Formula  Space group  Functional  Result
ordered Ba0.25Ca0.75O  No. 221  SevenNet-l3i5 (machine-learned potential)  Hill shear modulus 54.02 GPa; isotropic Young's modulus in the Voigt–Reuss–Hill (VRH) scheme 135.4 GPa; elastic stiffness c11 169.2 GPa; elastic stiffness c12 52.69 GPa; elastic stiffness c44 51.37 GPa; ν (Hill average) 0.253
SnSi5  No. 155  PBEsol  Hill shear modulus 50.86 GPa; isotropic Young's modulus in the Voigt–Reuss–Hill (VRH) scheme 126.1 GPa; elastic stiffness c11 157.5 GPa; elastic stiffness c12 48.20 GPa; elastic stiffness c13 32.49 GPa
Ag2CdGeS3Se  No. 8  PBEsol  Hill shear modulus 16.89 GPa; isotropic Young's modulus in the Voigt–Reuss–Hill (VRH) scheme 46.42 GPa; ν (Hill average) 0.374; polycrystalline longitudinal sound velocity 4.026 km s⁻¹; vt (polycrystal) 1.804 km s⁻¹
ordered Ga0.75Al0.25Sb0.25As0.75  No. 156  r2SCAN  Hill shear modulus 42.08 GPa; isotropic Young's modulus in the Voigt–Reuss–Hill (VRH) scheme 104.4 GPa; elastic stiffness c11 128.0 GPa; elastic stiffness c12 42.98 GPa; elastic stiffness c13 27.36 GPa; elastic stiffness c33 151.7 GPa